Sc₂FeGeC [P4/mmm, no. 123]
functional: DFT (r2SCAN)
ε″ (interband, 3 eV): 15
ε″ (interband, 5 eV): 8.2

K2OsCl4F2 [I4/mmm]
functional: r2SCAN+rVV10
hole effective mass in the ab plane: 1.4 mₑ